Calculated properties

Compound; Space group; Method; Remark; ΔH_mix relative to V3Te2 (I4/mmm) and V3Se2 (I4/mmm) [meV atom⁻¹]
V6Te3Se; Amm2; PET-OMat-S (machine-learned potential); doubtful: it includes the strain energy of another functional's geometry; 1.082